First-principles data

rev-vdW-DF2 run on Si(100)-(2×1), with one H on each dimer atom, band of the N-C stretch of CH2 bonded to C and N (mixed with the rock of CH3 bonded to C; C-C stretch of CH3 bonded to C; the lower in wavenumber of 2 such; one mode per cell) at the reacting site after the step Si-H* + Hf(NEtMe)4 → Si-Hf(NEtMe)3* + HNEtMe, 1.2 nm² cell (remark: the product may have lower forms) finished: ν̃_harm = 853 cm^-1
r²SCAN+rVV10 run on α-cristobalite SiO2(101) surface with 4.9 single silanol groups per nm², band of the Hf-O stretch of OH bonded to Hf (the 3rd highest in wavenumber of 3 such; 2 modes per cell) at the reacting site before the step Hf-O-H* + HfCl4 → Hf-O-HfCl3* + HCl (earlier: HfCl4 binds at O-H and loses Cl as HCl, then H2O replaces the grafted group's Cl with OH, releasing HCl (three times)), slab model with a cell area of 1.6 nm² (remark: such values missed their lab check in r2SCAN+rVV10) finished: intensity-weighted mean harmonic frequency = 546 cm^-1, harmonic wavenumber ν̃ of the deuterated analogue (D instead of H) = 496 cm^-1
GGA-PBEsol run on β-Si3N4(0001) with 6.0 NH2/nm² and 6.0 NH/nm², band of the Si-N stretch of NH2 bonded to Mo and Si (mixed with the motion of the slab's own bonds; one mode per cell) at the reacting site after the step Mo(CO)6 → Mo(CO)5* + CO, slab model with a cell area of 1.5 nm² (remark: such values missed their lab check in r2SCAN+rVV10; the product may have lower forms) finished: ν̃_harm = 773 cm^-1
r²SCAN run on m-HfO2, Nb substitutional on Hf neighboring an interstitial N atom, charge 0, at a 3-fold site of O, C1 symmetry, local vibrational mode: the only one, mainly a stretch of O-N (remark: its lab check passed, but had no case like this; the structure may be metastable in r2SCAN) finished: ν_harm = 938 cm^-1, harmonic vibrational frequency with the defect's ¹⁴N replaced by ¹⁵N = 921 cm^-1, harmonic LVM frequency with one ¹⁶O located 1.47 Å from the defect N replaced by ¹⁸O = 918 cm^-1
RPBE at r²SCAN's lattice run on 4H-SiC in P63mc, Si on the C site neighboring a vanadium substitutional on Si, 4H polytype, charge +2, Cs symmetry, local vibrational mode: the 3rd highest of 5, mostly of atoms other than the defect's Si, in a phonon gap (remark: its lab check passed, but had no case like this) finished: ν_harm = 680 cm^-1
GGA-PBEsol run on hydroxylated α-Al2O3(0001), with 15.3 bridging OH per nm², band of the skeletal bend at Al bonded to six O (mixed with the antisymmetric Al-O stretch of O bonded to two Al and Hf; skeletal bend at Hf bonded to six O; one mode per cell) at the reacting site after the step O-H* + Hf(OMe)4 → O-Hf(OMe)3* + MeOH, 1.4 nm² cell (remark: such values missed their lab check in r2SCAN+rVV10; the product may have lower forms; less sure, as it couples to atoms that were held) finished: ν̃_harm = 618 cm^-1
r²SCAN+rVV10 run on AlN(10-10) with NH2 and H coadsorbed one per site on all first-layer Al and N atoms respectively, band of the Al-N stretch of NH2 bonded to Al and Hf (one mode per cell) at the reacting site after the step N-H* + HfCl4 → N-HfCl3* + HCl, slab model with a cell area of 0.9 nm² (remark: noisy force constants; the product may have lower forms; less sure, as it couples to atoms that were held) finished: ν̃_harm = 632 cm^-1
r²SCAN run on ZnGaInO4 in P2/m, Si substitutional on Ga neighboring a Si substitutional on Ga, Ga and Zn ordered in rows, charge +2, Ci but nearly C2h symmetry, local vibrational mode: the 8th highest of 8 (remark: its lab check passed, but had no case like this) finished: ν_harm = 804 cm^-1, harmonic vibrational frequency ω after ²⁸Si-to-³⁰Si isotopic substitution of the defect's two Si atoms = 800 cm^-1